Computed values

formula & symmetry & case & method & remark & result \\
\hline
Sr2CuGe2 & - & (010) film, about 9 Å thick (on the ordered crystal's own axes), with La for the outermost Sr & PBEsol & - & calculated band gap 0.00 eV \\
monoclinic Cu2Sb2Se5 & C2/m, No. 12 & ultrathin sheet, 1 layer & rVV10 & - & work function 5.52 eV \\
tetragonal Pd4Au4Ag & I4/mmm, No. 139 & - & EAM (force field) & - & lowest zone-centre optic mode frequency (negative when imaginary) 73.05 cm⁻¹ \\
tetragonal Fe3Pt2Pd & P4/mmm, No. 123 & (1 0 1) surface, 10.4 Å film & MS-PBEl & doubtful: it includes the strain energy of another functional's geometry & E_surf 2.14 J/m^2 \\